## InZr4N5 (indium zirconium nitride) in R-3m, no. 166
DFT (r2SCAN) results
formation energy: -1.59 eV per atom

## gallium(II) sulfide in P-62c, no. 190
rev-vdW-DF2 results
formation energy: -0.67 eV per atom
experiment: GaS (P63/mmc): formation enthalpy -194.1 kJ/mol (298 K)

## SbS2 in C2/m, no. 12
r2SCAN+rVV10 results
formation energy: -0.26 eV per atom

## Cs-Ti-Al-Bi compound CsTi9Al2Bi3 in P-3m1, no. 164
r2SCAN+rVV10 results
formation energy: -0.33 eV per atom

## Hf16Ta4TlC16Sb8 in R3m, no. 160
r2SCAN+rVV10 results
formation energy: -0.85 eV per atom

## Li59AuNb12O60 (lithium gold niobium oxide) in P2/m, no. 10
DFT (r2SCAN) results
formation energy: -2.43 eV per atom

## Gd4Fe3O12 (gadolinium iron oxide) in P-1, no. 2
DFT (r2SCAN) results
formation energy: -2.70 eV per atom

## SrIrSb in Pnma
r2SCAN+rVV10 results
formation energy: -0.67 eV per atom